DFT results

Q: What does r2SCAN meta-GGA give for tetragonal (P42/nmc) ZrO2 with In on 6.25% of the cation sites and Ta on 6.25% of the cation sites (stress-free, one quasi-random Zr28In2Ta2O64 cell) (remark: the same calculation in r2SCAN+rVV10 missed its lab check)?
A: The total energy relative to the ferroelectric orthorhombic phase (Pca21) is 33.5 meV per formula unit.

Task: estimate the DFT (PBEsol) result for the tetragonal P42/nmc phase of HfO2 with W substituting on 6.25% of the cation sublattice, charge-balanced by vacancies on 3.12% of the cation sites (0 GPa, Hf29W2O64 quasirandom supercell, single configuration) (remark: the same calculation in r2SCAN+rVV10 missed its lab check; the tetragonal cell is distorted, and is tetragonal only on average).
Answer: total energy relative to the ferroelectric orthorhombic phase (Pca21) 27.3 meV per formula unit

Q: What does HSE06 on r2SCAN+rVV10 geometries give for t-phase ZrO2 (P42/nmc) with 12.5% Sb (cation-site basis) and 3.12% compensating O vacancies (O-site basis) (0 GPa, Zr28Sb4O62 quasirandom supercell, single configuration) (remark: the same calculation in r2SCAN+rVV10 missed its lab check; the tetragonal cell is distorted, and is tetragonal only on average)?
A: The total energy relative to the ferroelectric orthorhombic phase (Pca21) is -21.1 meV per formula unit.

Task: estimate the DFT-LDA result for P21/c-phase Hf0.5Zr0.5O2 with 6.25% of cation sites Y, 3.12% of cation sites Ce and 1.56% of O sites vacant to compensate charge (0 GPa, Zr15Hf14Y2CeO63 quasirandom supercell, single configuration) (remark: not checked against measurements).
Answer: total energy relative to the ferroelectric orthorhombic phase (Pca21) -23.1 meV per formula unit

Q: What does DFT-LDA give for tetragonal (P42/nmc) ZrO2 with Sc on 6.25% of the cation sites and compensating vacancies on 1.56% of the O sites (stress-free, one quasi-random Zr30Sc2O63 cell) (remark: the same calculation in r2SCAN+rVV10 missed its lab check)?
A: The total energy relative to the ferroelectric orthorhombic phase (Pca21) is -8.9 meV per formula unit.

Q: What does HSE06 on r2SCAN+rVV10 geometries give for tetragonal (P42/nmc) ZrO2 with V on 12.5% of the cation sites and compensating vacancies on 3.12% of the cation sites (stress-free, one quasi-random Zr27V4O64 cell) (remark: the same calculation in r2SCAN+rVV10 missed its lab check; the tetragonal cell is distorted, and is tetragonal only on average)?
A: The total energy relative to the ferroelectric orthorhombic phase (Pca21) is -31.4 meV per formula unit.

Q: What does DFT (PBEsol) give for the tetragonal P42/nmc phase of Hf0.5Zr0.5O2 with Nb substituting on 12.5% of the cation sublattice, charge-balanced by vacancies on 3.12% of the cation sites (0 GPa, Zr14Hf13Nb4O64 quasirandom supercell, single configuration) (remark: the same calculation in r2SCAN+rVV10 missed its lab check; the tetragonal cell is distorted, and is tetragonal only on average)?
A: The total energy relative to the ferroelectric orthorhombic phase (Pca21) is 30.9 meV per formula unit.

Task: estimate the r2SCAN meta-GGA result for Hf0.5Zr0.5O2 in the antipolar Pbca structure with a cation-site Ti doping level of 3.12% (0 GPa, Zr16Hf15TiO64 quasirandom supercell, single configuration) (remark: not checked against measurements).
Answer: total energy relative to the ferroelectric orthorhombic phase (Pca21) -11.3 meV per formula unit

Task: estimate the r2SCAN+rVV10 result for P21/c-phase ZrO2 with 3.12% of cation sites Al, 3.12% of cation sites Sc and 1.56% of O sites vacant to compensate charge (0 GPa, Zr30AlScO63 quasirandom supercell, single configuration) (remark: not checked against measurements).
Answer: total energy relative to the ferroelectric orthorhombic phase (Pca21) -33.4 meV per formula unit

Task: estimate the HSE06 on r2SCAN+rVV10 geometries result for t-phase Hf0.5Zr0.5O2 (P42/nmc) with 9.38% Pb (cation-site basis) and 4.69% compensating O vacancies (O-site basis) (0 GPa, Zr15Hf14Pb3O61 quasirandom supercell, single configuration) (remark: the same calculation in r2SCAN+rVV10 missed its lab check; the tetragonal cell is distorted, and is tetragonal only on average).
Answer: total energy relative to the ferroelectric orthorhombic phase (Pca21) -20.7 meV per formula unit

Q: What does HSE06 on r2SCAN+rVV10 geometries give for ZrO2 with the monoclinic P21/c structure, Dy acceptors on 6.25% of the cation sublattice, O-site vacancies (1.56%) providing charge compensation (0 GPa, Zr30Dy2O63 quasirandom supercell, single configuration) (remark: not checked against measurements)?
A: The total energy relative to the ferroelectric orthorhombic phase (Pca21) is -55.6 meV per formula unit.

Q: What does HSE06 on r2SCAN+rVV10 geometries give for tetragonal (P42/nmc) Hf0.5Zr0.5O2 with La on 6.25% of the cation sites and Ta on 6.25% of the cation sites (stress-free, one quasi-random Hf14Zr14La2Ta2O64 cell) (remark: the same calculation in r2SCAN+rVV10 missed its lab check)?
A: The total energy relative to the ferroelectric orthorhombic phase (Pca21) is 27.7 meV per formula unit.